We ran DFT-PBE on H₂KLiTe₂ (Pm) ([001] axis strained by +1.6%, remaining dimensions unchanged) and found that its reciprocal of the direction-averaged inverse hole effective mass is 0.822 mₑ, its strain energy is 0.298 meV per atom and its uniaxial normal stress (compression negative) is 0.273 GPa. When argutite (GeO₂) is calculated with DFT-PBEsol, the reciprocal of the direction-averaged inverse hole effective mass is 1.262 mₑ. We ran r2SCAN+rVV10 on Ge₄SSeTe₂ (Pm) and found that its reciprocal of the direction-averaged inverse hole effective mass is 0.322 mₑ. When Cs2TaNbO6 (P4/mmm) is calculated with WC (remark: doubtful), the reciprocal of the direction-averaged inverse hole effective mass is 0.573 mₑ. When Pb2CdF6 (I4/mmm) is calculated with r2SCAN+rVV10, the reciprocal of the direction-averaged inverse hole effective mass is 1.012 mₑ. We ran DFT-r2SCAN on sodium lanthanum zirconium oxide (NaLaZr₂O₆) (Cm) and found that its reciprocal of the direction-averaged inverse hole effective mass is 1.445 mₑ. When ScYAl2O6 (P4/mmm) is calculated with DFT-PBE, the reciprocal of the direction-averaged inverse hole effective mass is 0.701 mₑ. We ran revTPSS on strontium hafnium lead oxide (Sr₂HfPbO₆) (I4/m) (remark: doubtful) and found that its reciprocal of the direction-averaged inverse hole effective mass is 1.520 mₑ. When magnesium cadmium zinc oxide (Mg₂CdZn₃O₆) (P3m1) is calculated with DFT-PBE, the reciprocal of the direction-averaged inverse hole effective mass is 1.170 mₑ, the Hill shear modulus is 64.60 GPa, the Young's modulus (Voigt–Reuss–Hill average) is 169.9 GPa, the elastic stiffness c11 is 251.1 GPa and the elastic stiffness c12 is 108.0 GPa. We ran PBEsol+D3 on indium gallium sulfide (In₃GaS₄) (P3m1) and found that its reciprocal of the direction-averaged inverse hole effective mass is 0.271 mₑ. When strontium bismuth tantalum oxide (Sr₂BiTaO₆) (Pmm2) is calculated with DFT-PBE (remark: doubtful), the reciprocal of the direction-averaged inverse hole effective mass is 1.046 mₑ. We ran DFT (LDA) on Pb2BiTaO6 (Amm2) (+2.4% biaxial strain in the (001) plane) and found that its reciprocal of the direction-averaged inverse hole effective mass is 0.616 mₑ.